Computed values

1. zinc blende carborundum, chromium substituting for silicon, 3C polytype, charge 0, spin 1, about Td symmetry: HSE06 spin population summed over all C atoms -0.31 electrons, spin population summed over all Cr atoms 2.20 electrons, spin population summed over all Si atoms 0.11 electrons
2. cubic diamond (carbon), nitrogen substitutional next to a sulfur substitutional, charge 0, spin 1/2, about Cs symmetry: DD-PBE0 on HSE06 geometries (remark: this charge is never the stable one) spin population summed over all C atoms 0.72 electrons, spin population summed over all N atoms 0.02 electrons, spin population summed over all S atoms 0.26 electrons